At the DFT-r2SCAN level, Sc4Rh3Ga in P4/mmm shows a width of the hyperbolic region of 0.00 eV and a ⟨ε2^inter⟩ (800–2500 nm) of 40.